First-principles data

We ran HSE06+BSE on sinoite (disilicon dinitride oxide) (-4.5% biaxial strain in (010), no Poisson relaxation) and found that its binding energy of the first direct exciton is 0.614 eV, its energy of the lowest optically active exciton is 6.962 eV and its n$_{BSE}$(589 nm) is 1.918. In experiments on unstrained Si2N2O (sinoite, Cmc21), the refractive index is 1.74 (at 589 nm, least principal value). We ran DFT (PBEsol) on RuGe (Pm$\bar{3}$m) (remark: without LO-TO splitting) and found that its highest optical phonon frequency at Γ is 168 cm⁻¹.